First-principles data

1. MgSbF5 (P21/c): G0W0@r2SCAN (with r2SCAN's spin-orbit coupling added) calculated direct QP gap (G₀W₀+SOC) 7.60 eV, calculated ΔEg (direct minus fundamental, SOC-corrected G0W0) 0.00 eV
2. HgCdTe2 (I-42d): G0W0@r2SCAN (with r2SCAN's spin-orbit coupling added) calculated direct QP gap (G₀W₀+SOC) 0.48 eV, calculated ΔEg (direct minus fundamental, SOC-corrected G0W0) 0.00 eV
3. tetragonal PtS: G0W0@r2SCAN (with r2SCAN's spin-orbit coupling added) calculated direct QP gap (G₀W₀+SOC) 1.37 eV, calculated ΔEg (direct minus fundamental, SOC-corrected G0W0) 0.03 eV
4. Hg2MoO3(SeO3) (Pbcm): G0W0@r2SCAN (with r2SCAN's spin-orbit coupling added) calculated direct QP gap (G₀W₀+SOC) 3.78 eV, calculated ΔEg (direct minus fundamental, SOC-corrected G0W0) 0.27 eV
5. LiVOF4 (P-1): G0W0@r2SCAN calculated direct QP gap (G₀W₀+SOC) 3.63 eV, calculated ΔEg (direct minus fundamental, SOC-corrected G0W0) 0.00 eV
6. BiAlS3 (Ama2): G0W0@r2SCAN (with r2SCAN's spin-orbit coupling added) calculated direct QP gap (G₀W₀+SOC) 2.77 eV, calculated ΔEg (direct minus fundamental, SOC-corrected G0W0) 0.32 eV
7. MgZrO3 (R3c): G0W0@r2SCAN (with r2SCAN's spin-orbit coupling added) calculated direct QP gap (G₀W₀+SOC) 7.21 eV, calculated ΔEg (direct minus fundamental, SOC-corrected G0W0) 0.00 eV
8. In2TeSe4 (I4/m): G0W0@r2SCAN (with r2SCAN's spin-orbit coupling added) calculated direct QP gap (G₀W₀+SOC) 2.43 eV, calculated ΔEg (direct minus fundamental, SOC-corrected G0W0) 0.17 eV
9. Wadsley–Roth Nb9VO25: G0W0@r2SCAN (with r2SCAN's spin-orbit coupling added) calculated direct QP gap (G₀W₀+SOC) 3.89 eV, calculated ΔEg (direct minus fundamental, SOC-corrected G0W0) 0.25 eV
10. MgHg2CdSe4 (I-42m): G0W0@r2SCAN (with r2SCAN's spin-orbit coupling added) calculated direct QP gap (G₀W₀+SOC) 1.21 eV, calculated ΔEg (direct minus fundamental, SOC-corrected G0W0) 0.00 eV
11. Tl3AsSe3 (R3m): G0W0@r2SCAN (with r2SCAN's spin-orbit coupling added) calculated direct QP gap (G₀W₀+SOC) 1.26 eV, calculated ΔEg (direct minus fundamental, SOC-corrected G0W0) 0.00 eV
12. Al2Te5 (C2/m): G0W0@r2SCAN (with r2SCAN's spin-orbit coupling added) calculated direct QP gap (G₀W₀+SOC) 1.75 eV, calculated ΔEg (direct minus fundamental, SOC-corrected G0W0) 0.20 eV
13. Mg3ZnSe4 (Pmn21): G0W0@r2SCAN (with r2SCAN's spin-orbit coupling added) calculated direct QP gap (G₀W₀+SOC) 4.07 eV, calculated ΔEg (direct minus fundamental, SOC-corrected G0W0) 0.00 eV
14. HgBe2S3 (Fdd2): G0W0@r2SCAN (with r2SCAN's spin-orbit coupling added) calculated direct QP gap (G₀W₀+SOC) 3.60 eV, calculated ΔEg (direct minus fundamental, SOC-corrected G0W0) 0.00 eV
15. ZnAl2GeN4 (I-42m): G0W0@r2SCAN (with r2SCAN's spin-orbit coupling added) calculated direct QP gap (G₀W₀+SOC) 4.65 eV, calculated ΔEg (direct minus fundamental, SOC-corrected G0W0) 0.02 eV
16. orthorhombic LaInO3: G0W0@r2SCAN (with r2SCAN's spin-orbit coupling added) calculated direct QP gap (G₀W₀+SOC) 4.78 eV, calculated ΔEg (direct minus fundamental, SOC-corrected G0W0) 0.00 eV
17. Rb2NaInBr6 (Fm-3m): G0W0@r2SCAN (with r2SCAN's spin-orbit coupling added) calculated direct QP gap (G₀W₀+SOC) 4.53 eV, calculated ΔEg (direct minus fundamental, SOC-corrected G0W0) 0.00 eV
18. Ti3GeO8 (C222): G0W0@r2SCAN (with r2SCAN's spin-orbit coupling added) calculated direct QP gap (G₀W₀+SOC) 4.21 eV, calculated ΔEg (direct minus fundamental, SOC-corrected G0W0) 0.03 eV
19. Sr2Hf3O8 (C2/m): G0W0@r2SCAN (with r2SCAN's spin-orbit coupling added) calculated direct QP gap (G₀W₀+SOC) 6.95 eV, calculated ΔEg (direct minus fundamental, SOC-corrected G0W0) 0.20 eV
20. ZnCN2 (I-42d): G0W0@r2SCAN (with r2SCAN's spin-orbit coupling added) calculated direct QP gap (G₀W₀+SOC) 6.10 eV, calculated ΔEg (direct minus fundamental, SOC-corrected G0W0) 0.43 eV
21. ZnSiAsP (Cc): G0W0@r2SCAN (with r2SCAN's spin-orbit coupling added) calculated direct QP gap (G₀W₀+SOC) 1.95 eV, calculated ΔEg (direct minus fundamental, SOC-corrected G0W0) 0.00 eV
22. Ba3Sr4O7 (R-3m): G0W0@r2SCAN (with r2SCAN's spin-orbit coupling added) calculated direct QP gap (G₀W₀+SOC) 4.70 eV, calculated ΔEg (direct minus fundamental, SOC-corrected G0W0) 0.00 eV
23. LiSr4B3N6 (Im-3m): G0W0@r2SCAN (with r2SCAN's spin-orbit coupling added) calculated direct QP gap (G₀W₀+SOC) 4.86 eV, calculated ΔEg (direct minus fundamental, SOC-corrected G0W0) 0.92 eV
24. RhSbSe (P213): G0W0@r2SCAN (with r2SCAN's spin-orbit coupling added) calculated direct QP gap (G₀W₀+SOC) 1.57 eV, calculated ΔEg (direct minus fundamental, SOC-corrected G0W0) 0.30 eV